Q: What does DFT-r2SCAN give for Sc2La2As2O (I4/mmm, #139)?
A: The volume is 21 Å³ per atom.

Q: What does DFT-r2SCAN give for RhNi2S4 (Imma, #74)?
A: The bulk modulus is 95 GPa.